{"formula": "C1 Hf1 N1 Zr1", "sg": "P4/mmm, #123", "xc": "GGA-PBEsol", "bulk modulus [GPa]": 261}
{"formula": "magnesium manganese selenide MgMn₂Se₃", "sg": "Cmcm, #63", "xc": "PET-OMat-S (machine-learned potential)", "bulk modulus [GPa]": 44}
{"formula": "InGaO₃ II", "xc": "r²SCAN", "bulk modulus [GPa]": 198}
{"formula": "ruthenium niobium nitride Ru₃Nb₂N₅", "sg": "R3̄m, #166", "xc": "PET-OMat-S (machine-learned potential)", "bulk modulus [GPa]": 287}
{"formula": "NdFeAgSi3", "sg": "P-6m2", "xc": "PET-OMat-S (machine-learned potential)", "bulk modulus [GPa]": 97}
{"formula": "calcium magnesium antimonide CaMg₂Sb₂", "sg": "P3̄m1, #164", "xc": "r2SCAN+D4", "bulk modulus [GPa]": 45}
{"formula": "Sr₂CoAg intermetallic", "sg": "P4/mmm, #123", "xc": "PET-OMat-S (machine-learned potential)", "bulk modulus [GPa]": 27}
{"formula": "strontium calcium niobium oxide SrCaNb₂O₆", "sg": "Fm3̄m, #225", "xc": "GGA-PBEsol", "bulk modulus [GPa]": 191}
{"formula": "1T-TiSSe", "xc": "r2SCAN+D3(BJ)", "bulk modulus [GPa]": 41}
{"formula": "ordered W₀.₅Mo₀.₅N", "sg": "P3m1, #156", "xc": "PET-OMAD-S (machine-learned potential)", "bulk modulus [GPa]": 358}
{"formula": "anti-CdI2-type silver subfluoride", "xc": "PET-OMat-S (machine-learned potential)", "bulk modulus [GPa]": 80}
{"formula": "ordered Na₀.₅Li₀.₅Cl", "sg": "P4/mmm, #123", "xc": "PET-MAD-S 1.6 (machine-learned potential)", "bulk modulus [GPa]": 31}
{"formula": "FeMo", "sg": "Pm-3m", "xc": "MACE-MPA-0 (machine-learned potential)", "bulk modulus [GPa]": 195}
{"formula": "Y₂PdCdSn₄ intermetallic", "sg": "P4/mmm, #123", "xc": "PET-OMat-S (machine-learned potential)", "bulk modulus [GPa]": 65}
{"formula": "beta-tin nitride", "observed": "Sn3N4 (γ, spinel, Fd-3m): bulk modulus = 149 GPa (equation of state)", "xc": "PET-MAD-S 1.6 (machine-learned potential)", "bulk modulus [GPa]": 116}
{"formula": "ordered AlSb₀.₅As₀.₅", "sg": "P4̄m2, #115", "xc": "SevenNet-l3i5 (machine-learned potential)", "bulk modulus [GPa]": 58}